Simulation summary

rutile SnO2 (P42/mnm), Ir on Sn's site, charge +2, spin 1/2, about D2h symmetry, nucleus: Sn with 6 O at 2.04 to 2.16 Å, 3.75 Å from the atom with the most spin, mean of 4 alike; PBEsol on HSE06 geometries (remark: the isotropic part lacks core polarization); isotropic ¹¹⁹Sn hyperfine coupling a 14.6 MHz; axial ¹¹⁹Sn hyperfine coupling b (A∥ = a + 2b) 0.40 MHz
alpha-GaN, Li–Sn complex (Li(Ga)–Sn(Ga)), charge 0, spin 1/2, about C1 symmetry, nucleus: Sn with 4 N at 2.00 to 2.08 Å, part of the defect, 4.67 Å from the atom with the most spin; HSE06 (remark: the isotropic part lacks core polarization); isotropic ¹¹⁹Sn hyperfine coupling a 9.61 MHz; axial ¹¹⁹Sn hyperfine coupling b (A∥ = a + 2b) -0.80 MHz